First-principles data

We ran GFN1-xTB (tight binding) on Ge7Si3 (R3m) and found that its K0 is 73 GPa.
When TaMo3N4 (R-3m) is calculated with PBE, the atomic volume is 10.4 A^3/atom.
In the lab, La2CoO4 (Cmce) shows an ordered moment of 2.9 μB (for Co). When La2CoO4 (I4/mmm) is calculated with LAK, the electronic DOS in a window of about ±0.2 eV centered on the Fermi energy is 0.107 states/eV per atom, the spin polarization near EF is -22.65 % and the largest local magnetic moment (spin contribution) is 2.361 μ_B.
When In6P5As (C222) is calculated with WC, the directional harmonic mean hole mass ⟨1/mh*⟩⁻¹ is 0.077 m0.